Relaxed structures from a DFT study of these cases:
- a 2-atom Sn cluster on bare WC(0001), ending in W
- a single Sn adatom on bare WC(0001), ending in W
- a 3-atom Sn cluster on bare WC(0001), ending in W
- a 4-atom Sn cluster on bare WC(0001), ending in W

They can include metastable forms and reference structures, such as a clean host or a free molecule. Learned potentials proposed many of the starting structures, and made any amorphous part.

A slab (C36Sn4W48), relaxed in RPBE with the first 36 atoms held:
88
Lattice="10.0706 0 0 -5.0353 8.7213 0 0 0 27" pbc="T T F"
W 0 0 2
W 5.035 0 2
W 2.518 1.454 2
W 7.553 1.454 2
W 0 2.907 2
W 5.035 2.907 2
W -2.518 4.361 2
W 2.518 4.361 2
W 0 5.814 2
W 5.035 5.814 2
W -2.518 7.268 2
W 2.518 7.268 2
C 1.678 0 3.416
C 6.714 0 3.416
C -0.839 1.454 3.416
C 4.196 1.454 3.416
C 1.678 2.907 3.416
C 6.714 2.907 3.416
C -0.839 4.361 3.416
C 4.196 4.361 3.416
C -3.357 5.814 3.416
C 1.678 5.814 3.416
C -0.839 7.268 3.416
C 4.196 7.268 3.416
W 0 0 4.833
W 5.035 0 4.833
W 2.518 1.454 4.833
W 7.553 1.454 4.833
W 0 2.907 4.833
W 5.035 2.907 4.833
W -2.518 4.361 4.833
W 2.518 4.361 4.833
W 0 5.814 4.833
W 5.035 5.814 4.833
W -2.518 7.268 4.833
W 2.518 7.268 4.833
C 1.681 0.002 6.269
C 4.198 1.456 6.282
C 9.229 1.455 6.269
C 1.678 2.908 6.273
C 6.711 2.908 6.282
C -0.842 4.362 6.271
C 4.197 4.358 6.282
C -3.356 5.815 6.274
C 1.679 5.811 6.271
C -0.837 7.27 6.271
C 4.197 7.265 6.269
C 1.678 8.72 6.273
W 0 0 7.688
W 5.037 0.001 7.709
W 2.517 1.454 7.704
W 7.553 1.452 7.704
W -0.002 2.911 7.696
W 5.035 2.907 7.725
W 2.518 4.359 7.709
W 7.551 4.361 7.709
W 0 5.814 7.697
W 5.036 5.815 7.704
W -2.514 7.268 7.696
W 2.515 7.265 7.696
C -0.828 1.456 9.133
C 4.188 7.277 9.133
C -3.361 8.71 9.133
C 4.192 1.449 9.188
C 1.667 2.922 9.16
C 6.72 2.906 9.188
C -0.843 4.359 9.154
C 4.194 4.367 9.188
C -3.338 5.817 9.16
C 1.682 5.812 9.154
C -0.84 7.272 9.154
C 1.672 8.704 9.16
W 0 0 10.501
W 2.462 1.437 10.542
W 7.595 1.413 10.542
W -0.014 2.907 10.516
W -2.503 4.385 10.54
W 2.489 4.362 10.54
W 0 5.814 10.504
W 5.049 5.871 10.541
W -2.511 7.28 10.517
W 2.524 7.256 10.517
W 0.014 8.696 10.54
W 5.035 2.907 10.575
Sn 3.381 1.939 13.027
Sn 6.7 1.959 13.027
Sn 5.024 4.823 13.027
Sn 5.035 2.907 15.26

A slab (C36Sn4W48), relaxed in PBEsol with the first 36 atoms held:
88
Lattice="10.0706 0 0 -5.0353 8.7213 0 0 0 27" pbc="T T F"
W 0 0 2
W 5.035 0 2
W 2.518 1.454 2
W 7.553 1.454 2
W 0 2.907 2
W 5.035 2.907 2
W -2.518 4.361 2
W 2.518 4.361 2
W 0 5.814 2
W 5.035 5.814 2
W -2.518 7.268 2
W 2.518 7.268 2
C 1.678 0 3.416
C 6.714 0 3.416
C -0.839 1.454 3.416
C 4.196 1.454 3.416
C 1.678 2.907 3.416
C 6.714 2.907 3.416
C -0.839 4.361 3.416
C 4.196 4.361 3.416
C -3.357 5.814 3.416
C 1.678 5.814 3.416
C -0.839 7.268 3.416
C 4.196 7.268 3.416
W 0 0 4.833
W 5.035 0 4.833
W 2.518 1.454 4.833
W 7.553 1.454 4.833
W 0 2.907 4.833
W 5.035 2.907 4.833
W -2.518 4.361 4.833
W 2.518 4.361 4.833
W 0 5.814 4.833
W 5.035 5.814 4.833
W -2.518 7.268 4.833
W 2.518 7.268 4.833
C 1.681 0.001 6.245
C 9.229 1.455 6.245
C 1.678 2.909 6.249
C -0.842 4.361 6.247
C -3.356 5.814 6.249
C 1.679 5.812 6.247
C -0.838 7.27 6.247
C 4.196 7.266 6.245
C 1.678 8.72 6.249
C 4.198 1.455 6.257
C 6.712 2.908 6.256
C 4.197 4.359 6.257
W 0 0 7.645
W 5.035 0.001 7.666
W 2.516 1.453 7.659
W 7.554 1.452 7.659
W -0.001 2.911 7.654
W 5.035 2.907 7.677
W 2.518 4.36 7.666
W 7.552 4.36 7.666
W 0 5.814 7.655
W 5.036 5.816 7.659
W -2.514 7.266 7.654
W 2.514 7.265 7.654
C 4.191 1.449 9.122
C -0.825 1.457 9.067
C 1.668 2.924 9.094
C 6.72 2.905 9.122
C -0.843 4.359 9.092
C 4.195 4.367 9.122
C -3.338 5.815 9.095
C 1.681 5.812 9.092
C -0.839 7.271 9.092
C 4.186 7.278 9.067
C -3.361 8.707 9.067
C 1.669 8.704 9.094
W 0 0 10.415
W 2.454 1.435 10.45
W 7.601 1.408 10.45
W -0.012 2.908 10.431
W 0 5.814 10.422
W -2.511 7.278 10.431
W 2.523 7.258 10.431
W 5.035 2.907 10.476
W -2.504 4.385 10.455
W 2.49 4.36 10.455
W 5.051 5.879 10.45
W 0.014 8.698 10.456
Sn 3.428 1.952 12.859
Sn 6.665 1.992 12.859
Sn 5.012 4.775 12.859
Sn 5.035 2.906 15.059
